Computed values

Co₄NiSi₁₀ (No. 71); PET-OMat-S (machine-learned potential) (remark: without LO-TO splitting); highest Γ-point phonon frequency: 386 cm-1